Calculated properties

compound	space group	system	theory	theoretical electronic band gap [eV]
Ga2InAl5Sb2As6	No. 6	uniaxial strain ∥ [010]: +1%	HSEsol	1.38